Calculated properties

1. single layer PbGeTe$_{2}$ of SnS type (upper: Ge and Te, lower: Pb and Te), initialized with a polar distortion and relaxed: DFT-r2SCAN (remark: not checked against measurements) Z$_{eff}$ per metal atom over its polar displacement 5.2 e
2. an SnS-type monolayer of SiGeSe2 (Si and Se above, Ge and Se below), relaxed from a polar start: DFT (LDA) (remark: not checked against measurements; another form is lower than the polar one) Z$_{eff}$ per metal atom over its polar displacement 6.0 e
3. an SnS-type monolayer of SnGeSe2 (Ge and Se above, Sn and Se below), relaxed from a polar start: DFT-r2SCAN (remark: not checked against measurements) Z$_{eff}$ per metal atom over its polar displacement 4.4 e
4. single-layer NbOI$_{2}$-type NbOClBr with Cl up and Br down, initialized with a polar distortion and relaxed: DFT-r2SCAN (remark: not checked against measurements) Z$_{eff}$ per metal atom over its polar displacement 9.7 e